First-principles data

Task: estimate the r²SCAN result for a cadmium-for-magnesium substitution (Cd_Mg) in Au3 Ba2 Mg1 Zn4 in P-4m2, tetragonal (sublattice concentration 1/4).
Answer: energy of substitution -0.2 eV

Task: estimate the HSE result for a neutral silver monovacancy (V_Ag) in Ag1 Ca1 H6 Rh1 in F-43m, cubic (supercell size: 72 atoms).
Answer: calculated maximum bandgap in the neighbourhood of the Fermi energy 3.427 eV and calculated HOMO-LUMO gap 0.000 eV

Task: estimate the vdW-DF2 result for the (010) surface of La4AuBr5 in C2/m (8.1 Å film).
Answer: DOS within ~0.2 eV of EF 0.741 states/eV per atom

Task: estimate the r2SCAN0 result for a neutral oxygen monovacancy (V_O) (4-fold site) in Cd1 Ge1 O4 Zn1 in Cmcm, orthorhombic (supercell size: 28 atoms).
Answer: calculated maximum bandgap in the neighbourhood of the Fermi energy 3.312 eV and calculated HOMO-LUMO gap 3.312 eV

Q: What does GGA-PBEsol give for a (100)-oriented Ca1 Ni4 Sb2 surface in P42/mnm, tetragonal (slab thickness = 7.5 Å)?
A: The work function Φ is 4.0 eV.

Task: estimate the AM05 result for a hafnium-for-zirconium substitution (Hf_Zr) in Ge1 Ni2 Sb1 Zr2 in Fdd2, orthorhombic (sublattice concentration 1/8).
Answer: DOS within ~0.4 eV of EF 0.404 states/eV per atom

Q: What does r²SCAN give for Ga3 Mn1 in Fmmm, orthorhombic?
A: The DOS within ~0.4 eV of EF is 0.401 states/eV per atom, the spin polarization around the Fermi energy is -11.33 %, the G_VRH is 26.56 GPa, the Young's modulus (Voigt–Reuss–Hill average) is 70.39 GPa, the largest atomic spin magnetic moment is 3.696 μB and the isotropic aggregate VS is 1.933 km/s.

Task: estimate the r²SCAN result for Cr1 Ta1 Ti1 in Imma, orthorhombic.
Answer: unit-cell parameter a 4.854 Å, b 5.307 Å, cell length c 7.097 Å, ρ 10.20 g/cm³, avg. NN distance rNN 2.618 Å and average bond length from Ti to its 12 closest atoms 2.749 Å

Task: estimate the HISS result for GeS2 in P42/nmc.
Answer: calculated maximum bandgap in the neighbourhood of the Fermi energy 2.848 eV and calculated HOMO-LUMO gap 2.848 eV
In experiments on GeS2 (phase not stated), the band gap is 3.4 eV.

Q: What does PET-OMat-S (machine-learned potential) give for NaAsS2 in C2/c?
A: The formation energy is -0.6 eV per atom.

Task: estimate the HSE12 result for a (010)-oriented Cu2 Ni1 Sn4 surface in C2/m, monoclinic (slab thickness = 4.1 Å) (remark: doubtful: it includes the strain energy of another functional's geometry).
Answer: surface energy γ 0.9 J/m^2

Q: What does HSE give for a (10-10)-oriented Pd3 Pt1 Te8 surface in P-3m1, trigonal (slab thickness = 3.5 Å)?
A: The calculated smallest direct gap is 1.041 eV.

Q: What does r2SCAN+D3(BJ) give for a cesium-for-barium substitution (Cs_Ba) in K2NiF4-type Ba2ZrO4 (sublattice concentration 1/10)?
A: The energy of substitution is 4.8 eV.

Task: estimate the HSE06+D3(BJ) result for a neutral selenium monovacancy (V_Se) (site 2 of 6) in Al2 Ga2 Se3 Te1 in P3m1, trigonal (supercell size: 48 atoms).
Answer: calculated maximum bandgap in the neighbourhood of the Fermi energy 0.738 eV and calculated HOMO-LUMO gap 0.738 eV

Q: What does MS0 give for a neutral selenium monovacancy (V_Se) (7-fold site) in Cs2 Se4 Sn2 Sr1 in C2/m, monoclinic (supercell size: 27 atoms)?
A: The calculated maximum bandgap in the neighbourhood of the Fermi energy is 0.866 eV and the calculated HOMO-LUMO gap is 0.866 eV.

Q: What does mBEEF give for a hafnium-for-niobium substitution (Hf_Nb) in Nb1 Te4 in C2/c, monoclinic (sublattice concentration 1/6) (remark: doubtful: it includes the strain energy of another functional's geometry)?
A: The energy of substitution is -1.2 eV.

Task: estimate the GGA-PBEsol result for a vanadium-for-yttrium substitution in Ca1 O4 Y2 in Fd-3m, cubic (sublattice concentration 1/16).
Answer: net spin magnetic moment per cell 2 μB and largest atomic spin magnetic moment 1.572 μB

Q: What does BLYP+D3 give for a (100)-oriented Ag3 As1 S4 surface in Pmn21, orthorhombic (slab thickness = 7.7 Å)?
A: The E_vac − E_CBM is 3.8 eV.

Task: estimate the mBEEF result for a lead-for-silver substitution (Pb_Ag) in Ag1 As1 Cu1 O4 in I-4, tetragonal (sublattice concentration 1/4).
Answer: calculated maximum bandgap in the neighbourhood of the Fermi energy 0.791 eV and calculated HOMO-LUMO gap 0.000 eV

Task: estimate the GGA-PBEsol result for a neutral native oxygen interstitial (O_i) in Ca1 Fe1 O6 Te1 in P312, trigonal (supercell size: 27 atoms).
Answer: net spin magnetic moment per cell 8 μB and largest atomic spin magnetic moment 1.782 μB

Q: What does HSE give for an iron-for-nickel substitution (Fe_Ni) (site 3 of 3) in Ba6 Ni5 O15 in R32, rhombohedral (sublattice concentration 1/5) (remark: doubtful)?
A: The calculated maximum bandgap in the neighbourhood of the Fermi energy is 2.243 eV.

Task: estimate the GGA-PBEsol result for a neutral Al vacancy in YbAl2Si2 in P-3m1 (30-atom cell, from the pure elements).
Answer: formation energy E_f 2.1 eV

Task: estimate the sX-LDA result for Cu1 Mg1 P1 in P63mc, hexagonal.
Answer: calculated band gap 0.6 eV

Q: What does HSE give for C6 Ca1 Mg3 in Pm, monoclinic?
A: The ρ is 2.252 g/cm³, the avg. NN distance rNN is 1.687 Å, the unit-cell parameter a is 5.402 Å, the b is 3.848 Å, the cell length c is 6.567 Å and the β angle of the conventional unit cell is 91.94 °.